Calculated properties

HSE06 gives In-site Ti complexed with added H near the boundary between amorphous Al2O3 and the (001) face of bixbyite In2O3 (3.7 Å into the bixbyite In2O3 from interface 1) (remark: one site in one model; shallow levels aren't counted) an energetically favoured charge state throughout the energy gap of In2O3 in the bixbyite structure of 2 e.